low-density a-InGaZnO4 model with ρ = 4.75 g·cm⁻³, Zn atom (with a share of the trapped electrons; neighbours O at 1.91, 2.00 and 2.12 Å; nearest metal In at 2.63 Å; 4.03 Å from the defect) at interstitial H (charge -1; as a hydroxyl; nearest metals Zn at 2.4 Å, In at 2.7 Å, Ga at 3.0 Å, Zn at 3.4 Å and Zn at 4.0 Å)
functional: LAK ΔSCF on r2SCAN geometries
remark: not checked against measurements; a learned potential made the glass; metals trap two of the electrons, and in HSE06 such forms are almost never as stable as charge +1; includes a lasting rearrangement of the glass; without the cell's charged background, about 0.2 eV higher per unit of positive charge
Zn 2p binding energy relative to the average for zinc in the defect-free film: -0.11 eV